Calculations on anatase HfO₂ in I4₁/amd with r2SCAN yield a density of 8.32 g/cm³ and a cohesive energy of 7.78 eV/atom. As measured, HfO2 (phase not stated) has a density of 10.2 g/cm³ and a cohesive energy of 7.815 eV per atom (heats of formation).